alpha-SrSi₂, (001) facet, 6.5 Å thick layer by r2SCAN meta-GGA -> surface energy 0.92 J/m2
ZnSiO₃ (space group C2/m), neutral missing Zn atom (v_Zn), 30-atom supercell by DFT (PBE) -> mean outward shift of the defect site's first shell of neighbours 0.087 Å, largest shift of a host atom 0.251 Å
ordered NbAs₀.₅P₀.₅ (space group Imm2) by DFT (PBE) -> lattice constant a 3.387 Å, lattice constant b 3.432 Å, lattice constant c 11.60 Å
Cd₂SbPS₆ (space group Cm), isolated sheet, 2L by PBEsol+D3(BJ) -> computed band gap 1.19 eV
Ge4S3Se5 (space group C2), (100) surface, 5.1 Å film by PET-OMat-S (machine-learned potential) -> surface energy 0.11 J/m2
CrIBr2, sheet by HSE06 hybrid DFT -> magnetic moment 0.75 μB/atom
MoSSe (space group Cm), isolated sheet, 1-layer slab by DFT-LDA -> ionization potential 5.86 eV
ordered WTe₀.₇₅Se₁.₂₅, isolated sheet by DFT (PBEsol) (remark: doubtful: the cell and its end members may not have kept one structure) -> energy of mixing from WTe2 and WSe2 as such sheets 10.45 meV/atom
rhombohedral Sb₂Se₃ (space group R3̄m), isolated sheet, 2L by HSE06+D3(BJ) (remark: doubtful: the step to a band edge, which was taken from another method's bands, may not hold here) -> computed smallest direct gap 0.577 eV [expt.: bulk Sb2Se3 (orthorhombic, Pnma): smallest direct gap = 1.17 eV (298 K)]
GaAl₃Li₄O₈ (space group P1) by SevenNet-l3i5 (machine-learned potential) -> formation energy -2.57 eV/atom
Mo₂WSi₆ (space group C222) by PW91 -> computed band gap 0.00 eV
Co2Al5 (space group C2/m) by r2SCAN meta-GGA (remark: doubtful: it includes the strain energy of another functional's geometry) -> formation energy -0.28 eV/atom [expt.: Co2Al5 (P63/mmc): formation enthalpy = -70 kcal/mol (298 K)]
hcp Ni, (0001) facet, 14.3 Å thick layer by DFT (PBE) -> density of states within about 0.2 eV of the Fermi level 2.084 states/eV per atom, spin polarisation near the Fermi level -83.29 %, largest spin moment on one atom 0.648 μB
ordered Ta₀.₅Nb₀.₅P₂ (space group Cm), (010) facet, 4.9 Å thick layer by DFT (PBE) -> surface energy 1.91 J/m2
AgNaLi₂S₂ (space group P4̄m2), Cd at the Li position (Cd_Li) (site 2 of 2), substituted fraction x = 1/8 by DFT (PBE) -> lattice constant a 4.394 Å, lattice constant c 6.106 Å, mean distance from the doped site to its 4 nearest neighbours 2.778 Å, change in volume per atom 3.674 %
ordered InBr₀.₅Cl₀.₅, isolated sheet by DFT (PBE) (remark: doubtful) -> electron affinity 2.50 eV
BiSbSeTe₂ (space group R3m), isolated sheet, 1-layer slab by revPBE+D3(BJ) -> formation energy -0.12 eV/atom
ordered Sn₀.₇₅Ge₀.₂₅O₂ (space group Immm) by r²SCAN+rVV10 -> computed widest gap near the Fermi level 1.564 eV, computed gap between filled and empty levels 1.564 eV
β-NaFeO2-type InLiSe₂, (010) facet, 8.6 Å thick layer by DFT (PBE) -> surface energy 0.34 J/m2
ReSTe (space group R3m) by DFT-LDA -> density of states within about 0.2 eV of the Fermi level 0.803 states/eV per atom, mean Fermi velocity 2.966 10⁵ m/s
willemite-II Si3N4 (space group I-43d), neutral N vacancy, 28-atom cell, Si-rich by PBE+D3(BJ) (remark: doubtful: it includes the strain energy of another functional's geometry) -> formation energy 3.45 eV
NiCoSi₂ (space group Pmn2₁), (010) facet, 15.4 Å thick layer by r2SCAN meta-GGA (remark: doubtful: it includes the strain energy of another functional's geometry) -> surface energy 2.87 J/m2
NbTaLiNaO₆ (space group R3) by DFT (PBE) (remark: doubtful: it includes the strain energy of another functional's geometry) -> formation energy -2.63 eV/atom
PdNi3 (space group P21/m), (010) surface, 5.4 Å film by DFT (PBEsol) -> surface energy 2.30 J/m2